Simulation summary

amorphous HfO2 on amorphous SiO2, O atom (bonded to 1 Si at 1.62 Å and 1 Hf at 1.96 Å with an angle of 141°; 3.8 Å from the defect's centre; 0.7 Å into the amorphous SiO2 from the interface) at interstitial O (charge -2; 1.1 Å into the amorphous HfO2 from the interface) in a stack; PBEsol ΔSCF on HSE06 geometries (remark: atoms' shifts narrowly missed their lab check; one small model of the interface; includes this model's interface dipole); core-level O 1s binding-energy shift (relative to the mean line inside the amorphous HfO2 without the defect): 0.17 eV; initial-state part of the O 1s shift (relative to the mean line inside the amorphous HfO2 without the defect): -0.55 eV; final-state (screening) part of the O 1s shift (relative to the mean line inside the amorphous HfO2 without the defect): 0.72 eV
adsorbed SiH2I2 on the mixed Ru/Si-terminated (110) surface of CsCl-type RuSi with a precoverage of 12.3 F atoms per nm², 0.97 nm² cell; r2SCAN+rVV10//rev-vdW-DF2 (remark: the same calculation in rev-vdW-DF2 missed its lab check on clean surfaces; the surface itself rearranges; the layer rearranges into a lower form than its reference; an adsorbed state may be short-lived; it may split as it lands; the layer has a lower arrangement that the search missed; may include a further rebuilding of the surface; it binds differently on the clean surface); change in adsorption energy from the clean surface (positive if weaker): 1.34 eV
amorphous In-Ga-O with In:Ga = 2:1, Ga atom (bonded to 5 O; 2.06 Å from the defect) at an O vacancy with one H 4.4 Å away (charge +1; as H on metal; the missing O was bonded to 1 In and 2 Ga; the metals nearest to the vacant site are Ga at 2.1 Å, Ga at 2.5 Å, In at 2.7 Å, In at 3.1 Å and Ga at 3.2 Å); r2SCAN (remark: not checked against measurements; a learned potential made the glass; without the cell's charged background, about 0.2 eV higher per unit of positive charge; with the core hole its sign may differ); initial-state Ga 1s binding-energy shift (relative to its element's mean in the defect-free film): 0.06 eV; initial-state Ga 1s binding-energy shift (relative to the same atom without the defect): 0.20 eV
the aqueous cleavage of the Ti-O bond of Ti(OH)3-OTi(OH)3 (a cluster model of TiO2) by H3PO4, 4 further explicit waters, etchant at 1 mol/L, a path on which the metal first binds the new group; LC-ωPBE-D3(BJ)/SMD//B3LYP-D4 (remark: this method missed its lab check; includes the metal's uptake of water; the metal may hold too few waters; forms with a further bridge, which can be much lower, were left out); Gibbs energy of the reactant complex relative to the separated reactants (25 °C): -27.9 kJ/mol; Gibbs energy of the first transition state relative to the separated reactants (Ti-O forms, 25 °C): -15.3 kJ/mol; Gibbs energy of the intermediate relative to the separated reactants (with the bond whole and a new group other than water on the metal, 25 °C): -39.2 kJ/mol; Gibbs energy of the second transition state relative to the separated reactants (Ti-O breaks, 25 °C): 4.7 kJ/mol; Gibbs energy of the product complex relative to the separated reactants (25 °C): -8.9 kJ/mol